1. CaMn2Sb2(11-20) (P-3m1, No. 164), 8.3 Å thin film: DFT (LDA) (remark: not the ground state) average DOS within approximately ±0.2 eV of the Fermi level 1.025 states/eV per atom, spin polarization near the Fermi level -23.75 %, maximum atom-resolved spin moment 3.610 Bohr magnetons
2. TiTaCo3Cu (R3m, No. 160): AM05 average DOS within approximately ±0.4 eV of the Fermi level 1.349 states/eV per atom
3. IrNiO4(1 1 0) (I4_1md, No. 109), 8.8 Å thin film: DFT-PBEsol calculated energy gap 0.00 eV
4. α-cristobalite SiO2 (P41212), (001) surface, 7.0 Å film: r2SCAN+rVV10 ionization potential 8.38 eV [observed: SiO2 (amorphous): ionisation energy = 9.4 eV]
5. MgHfTi2C (P4/mmm, No. 123), neutral missing Ti atom (V(Ti)), 30-atom supercell, referenced to the pure elements: PET-MAD-S 1.6 (machine-learned potential) formation enthalpy 3.49 eV
6. Y4AgIn(1 1 0) (P4/mmm, No. 123), 10.0 Å thin film: hybrid DFT (HSE06) average DOS within approximately ±0.2 eV of the Fermi level 0.919 states/eV per atom
7. Lu2Au2In (P4/mbm, No. 127), Zn-on-Au substitution (Zn(Au)), 1 in every 12 substituted: DFT (r2SCAN) lattice parameter a 7.735 Å, length of lattice vector c 3.688 Å, doped-site bond distance d_avg, averaged over the 9 nearest neighbours 2.942 Å, ΔV_atom/V_atom -0.170 %
8. Sc8PdCu2 (C2/m), (110) surface, 4.5 Å film: DFT-PBEsol work function 3.09 eV
9. chalcopyrite CuAlS2, Te-on-Cu substitution (Te(Cu)), 1 in every 8 substituted: DFT-PBEsol (remark: doubtful) net spin magnetization integrated over the cell 0.333 Bohr magnetons, maximum atom-resolved spin moment 0.076 Bohr magnetons
10. Al4NP2As (Cm), neutral P vacancy (site 2 of 2), 32-atom cell: DFT (r2SCAN) net spin magnetization integrated over the cell 1 Bohr magnetons, maximum atom-resolved spin moment 0.130 Bohr magnetons
11. NdSBr (P2_1/c, No. 14): DFT (r2SCAN) maximum atom-resolved spin moment 2.704 Bohr magnetons
12. YCuS2 (P2_1/c, No. 14), neutral interstitial H atom (H(i)), calculated in a cell of 32 atoms: hybrid DFT (HSE06) calculated widest band gap in the vicinity of the Fermi level 1.274 eV, calculated electronic gap between occupied and empty levels 0.940 eV, net spin magnetization integrated over the cell 1 Bohr magnetons, maximum atom-resolved spin moment 0.207 Bohr magnetons
13. Ru3Rh4Co7 (P3m1, No. 156), Mn-on-Co substitution (Mn(Co)) (site 1 of 7), 4.76% Mn substitution: DFT (r2SCAN) average DOS within approximately ±0.4 eV of the Fermi level 1.023 states/eV per atom, spin polarization near the Fermi level -20.08 %, net spin magnetization integrated over the cell 40.22 Bohr magnetons, maximum atom-resolved spin moment 3.378 Bohr magnetons
14. Ga6AlAs7 (I-4m2, No. 119), S-on-As substitution (S(As)) (site 4 of 4), 1 in every 14 substituted: r2SCAN+SOC (remark: doubtful: it includes the strain energy of another functional's geometry) substitution energy E_sub 0.48 eV
15. TaMoN (P4/nmm), Ag substituting for Ta, 1 in 8: DFT-PBEsol average DOS within approximately ±0.4 eV of the Fermi level 0.337 states/eV per atom
16. YScN2 (R-3m, No. 166): DFT (r2SCAN) lattice parameter a 3.326 Å, length of lattice vector c 16.29 Å
17. KFeCr2O8 (C2/m, No. 12): r2SCANh (remark: not the ground state) calculated widest band gap in the vicinity of the Fermi level 2.410 eV, calculated electronic gap between occupied and empty levels 2.410 eV, maximum atom-resolved spin moment 4.105 Bohr magnetons
18. Ta2VO6 (C2/m, No. 12): rSCAN (remark: doubtful: it includes the strain energy of another functional's geometry) E_form -2.90 eV/atom
19. Sc6ZnTe2 (P-62m), Ti substituting for Sc (12-fold site), 1 in 18: r2SCAN+SOC average DOS within approximately ±0.4 eV of the Fermi level 1.017 states/eV per atom
20. ordered Mg0.625Zn0.375 (P6_3/mcm, No. 193), Sn-on-Zn substitution (Sn(Zn)), 1 in every 12 substituted: DFT (LDA) average DOS within approximately ±0.4 eV of the Fermi level 0.372 states/eV per atom
21. RbAgO2(1 0 0) (C2/c, No. 15), 9.8 Å thin film: DFT (r2SCAN) ionization potential 5.41 eV
22. SrPdIn4 (P2_1/m, No. 11), Ni-on-Pd substitution (Ni(Pd)), 1 in every 4 substituted: HSE12 average DOS within approximately ±0.4 eV of the Fermi level 0.318 states/eV per atom
23. CoCl3 (R-3, No. 148): DFT (LDA) calculated min. direct gap 0.942 eV
24. Ti5Ta3N4 (P4mm, No. 99), W-on-Ti substitution (W(Ti)) (site 1 of 5), 1 in every 20 substituted: BEEF-vdW average DOS within approximately ±0.4 eV of the Fermi level 0.707 states/eV per atom
25. MgPdGa (Pnma): DFT-PBEsol (remark: without LO-TO splitting) top zone-centre optical mode 277 1/cm
26. Nb4CrN5 (I4/m, No. 87): DFT (r2SCAN) lattice parameter a 6.968 Å, length of lattice vector c 4.298 Å, density 7.856 g cm⁻³, mean nearest-neighbour distance 2.117 Å, minimum distance between any two atoms 2.069 Å
27. RuCo3 (P-6m2, No. 187): DFT (r2SCAN) lattice parameter a 2.568 Å, length of lattice vector c 8.119 Å
28. Ga2Al6N6AsP (Cm, No. 8): mBEEF (remark: doubtful: it includes the strain energy of another functional's geometry) E_form -0.91 eV/atom
29. SbAsTe3 (Pnma, No. 62): PET-OMAD-S+D3(BJ) (machine-learned potential) modulus of rigidity (Hill average) 15.03 GPa, Young's modulus E in the Hill approximation 39.46 GPa, Poisson's ratio (Voigt–Reuss–Hill average) 0.313
30. Co3PdNi3 (R3, No. 146): DFT (r2SCAN) lattice parameter a 6.657 Å, length of lattice vector c 6.186 Å
31. Cu2AlBS4(1 0 0) (I-4, No. 82), 10.1 Å thin film: r2SCAN+rVV10 ionization potential 5.79 eV
32. Sc2NbSi2 (P4/mbm, No. 127), Hf-on-Sc substitution (Hf(Sc)), 1 in every 12 substituted: DFT (r2SCAN) average DOS within approximately ±0.4 eV of the Fermi level 0.723 states/eV per atom